Simulation summary

With PET-MAD-S 1.6+D3(BJ) (machine-learned potential), we obtain for Bi1 S1 Sb1 Te2 (R3m) an elastic modulus C<sub>44</sub> of 20.84 GPa and a Voigt-Reuss-Hill Poisson ratio ν<sub>VRH</sub> of 0.264.

With PET-OMat-S (machine-learned potential), we obtain for ordered In<sub>0.75</sub>Al<sub>0.25</sub>As<sub>0.25</sub>Sb<sub>0.75</sub> (R3m) an elastic modulus C<sub>44</sub> of 25.11 GPa.

Calculations on Al2Ti (Fm-3m) with DFT-PBE yield an elastic modulus C<sub>44</sub> of 6.80 GPa, a Voigt-Reuss-Hill Poisson ratio ν<sub>VRH</sub> of 0.452, a polycrystalline longitudinal sound velocity of 5.346 km/s, a polycrystalline transverse sound velocity of 1.587 km/s and an elastic Debye temperature θ<sub>D</sub> of 198.5 K.

With PET-OMat-S (machine-learned potential), we obtain for As1 Ga5 N4 (R3m) an elastic modulus C<sub>44</sub> of 56.19 GPa, a Voigt-Reuss-Hill Poisson ratio ν<sub>VRH</sub> of 0.282, an estimated Vickers hardness (empirical correlation) of 9.544 GPa, a polycrystalline longitudinal sound velocity of 5.972 km/s, a polycrystalline transverse sound velocity of 3.291 km/s and an elastic Debye temperature θ<sub>D</sub> of 456.9 K.

With DFT (LDA), we obtain for half-Heusler HfPtGe (F-43m) an elastic modulus C<sub>44</sub> of 88.22 GPa, a Voigt-Reuss-Hill Poisson ratio ν<sub>VRH</sub> of 0.332, a polycrystalline longitudinal sound velocity of 4.567 km/s, a polycrystalline transverse sound velocity of 2.290 km/s and an elastic Debye temperature θ<sub>D</sub> of 288.8 K.

Calculations on CuPt-ordered GaP<sub>0.5</sub>As<sub>0.5</sub> (R3m) with PET-OMat-S+D3(BJ) (machine-learned potential) yield an elastic modulus C<sub>44</sub> of 39.36 GPa, a Voigt-Reuss-Hill Poisson ratio ν<sub>VRH</sub> of 0.253, an estimated Vickers hardness (empirical correlation) of 6.663 GPa, a polycrystalline longitudinal sound velocity of 5.309 km/s, a polycrystalline transverse sound velocity of 3.054 km/s and an elastic Debye temperature θ<sub>D</sub> of 362.9 K.

With rigid-ion Morse (force field), we obtain for Ge1 Mg2 O6 Zr1 (R3) an elastic modulus C<sub>44</sub> of 57.27 GPa, a Voigt-Reuss-Hill Poisson ratio ν<sub>VRH</sub> of 0.297, a polycrystalline longitudinal sound velocity of 7.504 km/s, a polycrystalline transverse sound velocity of 4.035 km/s and an elastic Debye temperature θ<sub>D</sub> of 605.3 K.

With SevenNet-0 (machine-learned potential), we obtain for Be1 Mg1 O2 (P3m1) an elastic modulus C<sub>44</sub> of 42.15 GPa, a Voigt-Reuss-Hill Poisson ratio ν<sub>VRH</sub> of 0.337, a polycrystalline longitudinal sound velocity of 8.446 km/s, a polycrystalline transverse sound velocity of 4.190 km/s and an elastic Debye temperature θ<sub>D</sub> of 660.2 K.